{"formula": "Mg4Rh2AuCu", "sg": "R-3m", "case": "neutral Mg vacancy (14-fold site), 32-atom cell", "xc": "r2SCAN+SOC", "mean density of states in a window of roughly ±0.4 eV centred on E_F [states/eV per atom]": 0.349}
{"formula": "GaB3N2P2", "sg": "Cm", "case": "neutral B-on-Ga antisite (3-fold site), 32-atom cell", "xc": "r2SCAN+rVV10", "mean density of states in a window of roughly ±0.4 eV centred on E_F [states/eV per atom]": 0.114}
{"formula": "hexagonal gallium monosulfide", "case": "Hg atom occupying a Ga lattice site, 1/16 substitution", "observed": "undoped GaS (P63/mmc): band gap 2.5 eV", "xc": "TM", "calculated largest E_g near the Fermi energy [eV]": 1.248, "calculated energy gap between occupied and unoccupied states [eV]": 0.000}
{"formula": "calcium cadmium oxide (Ca2CdO3)", "sg": "Immm", "xc": "DFT (PBEsol)", "remark": "without LO-TO splitting", "highest phonon wavenumber at q = 0 (without LO–TO splitting) [1/cm]": 410}
{"formula": "cobalt indium sulfide (Co4InS8)", "sg": "F-43m", "case": "(001)-oriented surface, film thickness 14.4 Å", "xc": "r2SCAN meta-GGA", "work function φ [eV]": 5.69}
{"formula": "calcium platinum germanide (CaPtGe)", "sg": "P2_1/c", "case": "(001)-oriented surface, film thickness 13.9 Å", "xc": "optB86b-vdW", "mean density of states in a window of roughly ±0.2 eV centred on E_F [states/eV per atom]": 0.521}
{"formula": "YTaN2", "sg": "R-3m", "case": "(10-10) surface, 3.7 Å film", "xc": "HSE06 hybrid DFT", "work function φ [eV]": 3.42}
{"formula": "HfPd4Au4 intermetallic", "sg": "I4/mmm", "case": "(001)-oriented surface, film thickness 5.8 Å", "xc": "DFT (PBEsol)", "mean density of states in a window of roughly ±0.2 eV centred on E_F [states/eV per atom]": 0.576}
{"formula": "Pd5Sn intermetallic", "sg": "Cmmm", "xc": "DFT (PBEsol)", "remark": "without LO-TO splitting", "highest phonon wavenumber at q = 0 (without LO–TO splitting) [1/cm]": 212}
{"formula": "VWGeSi3", "sg": "P4mm", "case": "(110)-oriented surface, film thickness 4.5 Å", "xc": "DFT (PBEsol)", "mean density of states in a window of roughly ±0.2 eV centred on E_F [states/eV per atom]": 0.758}
{"formula": "calcium iridium oxide (Ca2Ir3O8)", "sg": "R-3m", "case": "neutral native Ca interstitial, relative to the pure elements, supercell of 26 atoms", "xc": "r2SCAN meta-GGA", "formation enthalpy [eV]": -3.00}
{"formula": "MnN", "sg": "I4/m", "case": "(110) surface, 15.8 Å film", "xc": "OFR2", "work function φ [eV]": 5.20}
{"formula": "PbTiO3", "sg": "P21/m", "case": "neutral O vacancy (2-fold site), 30-atom cell", "xc": "TPSSh", "remark": "doubtful", "calculated largest E_g near the Fermi energy [eV]": 1.878}
{"formula": "cobalt monoselenide", "sg": "P-3m1", "case": "neutral vacant Se site, 36-atom simulation cell", "xc": "r2SCAN+rVV10", "remark": "doubtful", "spin polarization near the Fermi level [%]": -23.12, "maximum site-projected spin moment [μB]": 2.137}
{"formula": "KGaSe2", "sg": "C2/c", "case": "(001) surface, 21.4 Å film", "xc": "DFT-LDA", "remark": "doubtful: it includes the strain energy of another functional's geometry", "surface energy per unit area [J/m2]": 0.40}
{"formula": "In3Ga2P2As3", "sg": "Cm", "case": "(010)-oriented surface, film thickness 4.1 Å", "xc": "r2SCAN meta-GGA", "electron affinity (EA) [eV]": 3.51}
{"formula": "Y6ZnSe5", "sg": "C2/m", "case": "(010) surface, 18.2 Å film", "xc": "r2SCAN meta-GGA", "mean nearest-neighbor separation [angstrom]": 2.821, "geometric slab thickness excluding atomic radii [angstrom]": 16.53, "closest atom–atom distance [angstrom]": 2.683}
{"formula": "LaPtBN", "sg": "P4/nmm", "case": "(100)-oriented surface, film thickness 7.6 Å", "xc": "r2SCAN+SOC", "mean density of states in a window of roughly ±0.2 eV centred on E_F [states/eV per atom]": 0.436}
{"formula": "yttrium indium nitride (Y3InN2)", "sg": "P6_3/mmc", "case": "Bi atom occupying an Y lattice site (3-fold site), 1/18 substitution", "xc": "r2SCAN meta-GGA", "mean density of states in a window of roughly ±0.4 eV centred on E_F [states/eV per atom]": 0.296}
{"formula": "Sn6SiO8", "sg": "F-43m", "xc": "WC", "calculated largest E_g near the Fermi energy [eV]": 1.444, "calculated energy gap between occupied and unoccupied states [eV]": 1.444}
{"formula": "barium ruthenium iron oxide (Ba3RuFe2O9)", "sg": "P-3m1", "xc": "PBEsol+U", "mean density of states in a window of roughly ±0.4 eV centred on E_F [states/eV per atom]": 0.402, "spin polarization near the Fermi level [%]": 58.20, "maximum site-projected spin moment [μB]": 4.131}
{"formula": "iridium germanide (IrGe4)", "sg": "P3_121", "case": "Zr atom occupying an Ir lattice site, 1/6 substitution", "xc": "rev-vdW-DF2", "mean density of states in a window of roughly ±0.4 eV centred on E_F [states/eV per atom]": 0.331}
{"formula": "PdNi4Cu4", "sg": "I4/mmm", "case": "(001) surface, 5.3 Å film", "xc": "DFT (PBEsol)", "work function φ [eV]": 4.97}
{"formula": "indium aluminum telluride (InAlTe3)", "sg": "R3m", "case": "Ga atom occupying an Al lattice site, 1/7 substitution", "xc": "DFT-LDA", "mean density of states in a window of roughly ±0.4 eV centred on E_F [states/eV per atom]": 0.164}
{"formula": "Pt4S2Se3Te3", "sg": "Cm", "case": "ultrathin sheet, 1 monolayer", "xc": "N12", "remark": "doubtful: it includes the strain energy of another functional's geometry", "formation energy per atom [eV atom⁻¹]": -0.30}
{"formula": "vanadium sulfide (V2S)", "sg": "P4/nmm", "case": "neutral S antisite on the vanadium site (14-fold site), 24-atom simulation cell, V-rich chemical potentials", "xc": "rVV10", "formation enthalpy [eV]": 2.61}
{"formula": "yttrium gallium germanide (Y3Ga2Ge2)", "sg": "C2/m", "xc": "DFT (PBEsol)", "mean density of states in a window of roughly ±0.4 eV centred on E_F [states/eV per atom]": 0.544, "modulus of rigidity (Hill average) [GPa]": 49.82, "modulus of elasticity (Hill average) [GPa]": 124.1, "VRH Poisson's ratio": 0.245, "longitudinal wave velocity of the polycrystalline aggregate [km s⁻¹]": 4.918, "transverse sound velocity v_t of the polycrystalline aggregate [km s⁻¹]": 2.857}
{"formula": "chromium diarsenide", "sg": "Pnn2", "xc": "optB86b-vdW", "maximum site-projected spin moment [μB]": 2.141}
{"formula": "rubidium mercury tin iodide (Rb2Hg2SnI4)", "sg": "I4/mmm", "case": "(101)-oriented surface, film thickness 12.5 Å", "xc": "HSE06 hybrid DFT", "ionization energy [eV]": 4.80}
{"formula": "Pb5SSe2Te2", "sg": "C2/m", "xc": "DFT (PBEsol)", "remark": "doubtful: it relaxed to a cell whose proportions differ from the given one's by over 8%", "formation energy per atom [eV atom⁻¹]": -0.47}
{"formula": "Y2TiPt3Al4 intermetallic", "sg": "P-4m2", "case": "neutral Y antisite on the Pt site (5-fold site), 30-atom simulation cell", "xc": "r2SCAN+D3(BJ)-ATM", "mean density of states in a window of roughly ±0.4 eV centred on E_F [states/eV per atom]": 0.561}
{"formula": "palladium nickel telluride (PdNiTe)", "sg": "Pnma", "case": "(010)-oriented surface, film thickness 7.5 Å", "xc": "DFT-LDA", "remark": "doubtful: it includes the strain energy of another functional's geometry", "surface energy per unit area [J/m2]": 1.29}